Calculated properties

At the r2SCAN meta-GGA level, Ru2YLaCSi2 (Cm, #8) shows an avg. 1NN shell distance (Ru site) of 1.895 Å. According to r2SCAN meta-GGA, Ir2Ru3Si5 (C2/m, #12) has an avg. 1NN shell distance (Ru site) of 2.619 Å.